When Ag4TeO5 (I4/m) is calculated with r2SCAN, the hydrostatic pressure coefficient of the energy gap is -20.8 meV/GPa, the calculated change in band gap per unit volumetric strain is 1.79 eV, the calculated rate of change of the minimum vertical gap with the natural logarithm of volume is 0.47 eV and the K is 86.4 GPa.

When NaLuS2 (R-3m) is calculated with r2SCAN, the hydrostatic pressure coefficient of the energy gap is -52.5 meV/GPa, the calculated change in band gap per unit volumetric strain is 2.69 eV, the calculated rate of change of the minimum vertical gap with the natural logarithm of volume is 1.89 eV and the K is 51.2 GPa.

We ran r²SCAN+rVV10 on KLi₂PSe₄ (I4̄2m, tetragonal) and found that its hydrostatic pressure coefficient of the energy gap is -92.2 meV/GPa, its calculated change in band gap per unit volumetric strain is 2.52 eV, its calculated rate of change of the minimum vertical gap with the natural logarithm of volume is 2.52 eV and its K is 27.3 GPa.

We ran r²SCAN+rVV10 on Ca₆TeSe₅ (C2/m, monoclinic) and found that its hydrostatic pressure coefficient of the energy gap is -49.7 meV/GPa, its calculated change in band gap per unit volumetric strain is 2.55 eV, its calculated rate of change of the minimum vertical gap with the natural logarithm of volume is 1.31 eV and its K is 51.2 GPa.

When Na₅CoH₈ (Cmmm, orthorhombic) is calculated with r2SCAN, the hydrostatic pressure coefficient of the energy gap is 69.2 meV/GPa, the calculated change in band gap per unit volumetric strain is -1.67 eV, the calculated rate of change of the minimum vertical gap with the natural logarithm of volume is -1.70 eV and the K is 24.1 GPa.

We ran r2SCAN on NH₄BePO₄ (Pna2₁, orthorhombic) and found that its hydrostatic pressure coefficient of the energy gap is 78.0 meV/GPa, its calculated change in band gap per unit volumetric strain is -5.33 eV, its calculated rate of change of the minimum vertical gap with the natural logarithm of volume is -5.33 eV and its K is 68.3 GPa.

When Mn₂Zr₃S₈ (C2/m, monoclinic) is calculated with r2SCAN, the hydrostatic pressure coefficient of the energy gap is -40.2 meV/GPa, the calculated change in band gap per unit volumetric strain is 2.17 eV, the calculated rate of change of the minimum vertical gap with the natural logarithm of volume is 2.11 eV, the d ln M/d ln V is 0.14 and the K is 54.1 GPa.

When BaLa2PdO5 (P4/mbm) is calculated with r2SCAN, the hydrostatic pressure coefficient of the energy gap is 22.0 meV/GPa, the calculated change in band gap per unit volumetric strain is -2.71 eV, the calculated rate of change of the minimum vertical gap with the natural logarithm of volume is -2.58 eV and the K is 123 GPa.

When Cu₂ZnF₈ (P2₁/c, monoclinic) is calculated with r2SCAN, the hydrostatic pressure coefficient of the energy gap is -58.3 meV/GPa, the calculated change in band gap per unit volumetric strain is 2.36 eV, the calculated rate of change of the minimum vertical gap with the natural logarithm of volume is 2.39 eV and the K is 40.4 GPa.

We ran r2SCAN on Ba4GaIr2O10 (Cmc21) and found that its hydrostatic pressure coefficient of the energy gap is 3.1 meV/GPa, its calculated change in band gap per unit volumetric strain is -0.32 eV, its calculated rate of change of the minimum vertical gap with the natural logarithm of volume is -0.37 eV, its d ln M/d ln V is 0.32 and its K is 104 GPa.

When Gd₇YO₁₂ (I2₁2₁2₁, orthorhombic) is calculated with r2SCAN, the hydrostatic pressure coefficient of the energy gap is 9.0 meV/GPa, the calculated change in band gap per unit volumetric strain is -1.29 eV, the calculated rate of change of the minimum vertical gap with the natural logarithm of volume is -1.62 eV, the d ln M/d ln V is 0.02 and the K is 143 GPa.

We ran r2SCAN on BaSrYBiO₆ (P222, orthorhombic) and found that its hydrostatic pressure coefficient of the energy gap is 53.2 meV/GPa, its calculated change in band gap per unit volumetric strain is -6.84 eV, its calculated rate of change of the minimum vertical gap with the natural logarithm of volume is -6.84 eV and its K is 129 GPa.